intermetallic W<sub>7</sub>Ta (P-4m2) by PET-OMat-S (machine-learned potential) => Voigt–Reuss–Hill shear modulus 117.1 GPa, Hill Young's modulus E<sub>H</sub> 307.5 GPa, elastic stiffness coefficient c<sub>11</sub> 526.5 GPa, elastic stiffness coefficient c<sub>12</sub> 148.2 GPa, elastic stiffness coefficient c<sub>13</sub> 150.6 GPa, elastic stiffness coefficient c<sub>33</sub> 508.5 GPa
lutetium scandium aluminum oxide Lu<sub>2</sub>ScAlO<sub>6</sub> (R-3) by SevenNet-l3i5 (machine-learned potential) => Voigt–Reuss–Hill shear modulus 79.14 GPa, Hill Young's modulus E<sub>H</sub> 199.8 GPa, elastic stiffness coefficient c<sub>11</sub> 326.4 GPa, elastic stiffness coefficient c<sub>12</sub> 132.7 GPa, elastic stiffness coefficient c<sub>13</sub> 48.99 GPa, elastic stiffness coefficient c<sub>33</sub> 207.3 GPa